Computed values

compound	symmetry	system	method	remark	isotropic ⁷³Ge hyperfine coupling a [MHz]	axial ⁷³Ge hyperfine coupling b (A∥ = a + 2b) [MHz]
diamond-cubic Ge	Fd-3m	S on Ge's site next to a vacancy of Ge, at the measured lattice, charge -1, spin 1/2, about Cs symmetry, nucleus: Ge with 4 Ge at 2.45 to 2.51 Å, 4.44 Å from the atom with the most spin, mean of 2 alike	DD-PBE0 on HSE06 geometries	probably depends on the cell's size; sensitive to the k-mesh; the isotropic part lacks core polarization	-6.71	-0.84